A neutral Lu-on-Y antisite defect (site 2 of 3) in La2Y3LuO9 (P3m1, No. 156) (45-atom supercell, elemental reference states) was studied in r2SCAN+D3(BJ) (remark: doubtful: it includes the strain energy of another functional's geometry), where its formation energy equals 0.24 eV.
Within DFT-PBEsol, a (10-10)-oriented surface of MgCu2 (P6_3/mmc, No. 194) (slab thickness = 8.5 Å) is found to have a density of states within about 0.2 eV of the Fermi energy of 0.398 states/eV per atom.
Zn substituting for Mn (next to 1 Fe, 8 Ni and 3 Pt) in Mn3FePt2Ni6 (Pmm2) (1 in 6) was studied in DFT-r2SCAN, where its density of states within about 0.4 eV of the Fermi energy equals 0.575 states/eV per atom, its electron spin polarization in an energy window around EF equals -27.70 %, its total magnetization of the cell equals 33.02 μB and its highest spin moment of any atom equals 3.706 μB.
Te substituting for S in BeCd3S4 (P-43m) (1 in 16) was studied in r2SCAN+D3(BJ)-ATM (remark: doubtful: it includes the strain energy of another functional's geometry), where its substitution energy equals 1.16 eV.
Within HISS, a (10-10) film of Ca2MgRh3 (about 10 Å thick (on the ordered crystal's own axes), with Ba for the outermost Ca) is found to have a WF of 2.02 eV.
Within MACE-MPA-0 (machine-learned potential), MnRe5Cd2Ge4 (Cmmm, No. 65) (remark: not the ground state) is found to have a Hill-averaged shear modulus GH of 56.05 GPa, a modulus of elasticity (Hill average) of 147.8 GPa, a maximum phonon frequency at Γ (simulation cell) of 206.7 cm⁻¹, a Poisson's ratio (Voigt–Reuss–Hill average) of 0.318, a longitudinal sound velocity vl (polycrystalline) of 4.272 km/s and a transverse acoustic velocity vT in polycrystalline form of 2.206 km/s.
Within DFT-r2SCAN, a W-on-Mo substitution in beta-Mn-type Mo3Al2C (on 1 of 12 sublattice sites) (remark: doubtful: the cell may not be fully relaxed) is found to have a density of states within about 0.4 eV of the Fermi energy of 0.620 states/eV per atom.
The (001) surface of MoInO4 (P21/c) (3.6 Å film) was studied in DFT-PBEsol, where its ionisation energy equals 4.87 eV.